Calculated properties

compound  space group  case  theory  calculated widest band gap in the vicinity of the Fermi level [eV]  calculated ε(lowest unoccupied) − ε(highest occupied) [eV]  measured
ordered Sn0.5Ge0.25Si0.25O2  Cmm2  -  DFT-PBEsol  1.426  1.426  -
paratellurite (tellurium dioxide)  -  neutral V_{Te} center, supercell of 24 atoms  PBE0@PBE  3.318  3.318  undoped TeO2 (P41212): optical gap = 3.5 eV